DFT results

We ran GGA-PBEsol on the (010) surface of In3GaN4 (Cm) (8.6 Å film) and found that its E_vac − E_VBM is 5.5 eV. We ran optB88-vdW on a sheet of γ-GaSe (R3m) (3 layers) and found that its electron affinity is 4.3 eV. Experimentally, GaSe (phase not stated) has an electron affinity of 3.35 eV.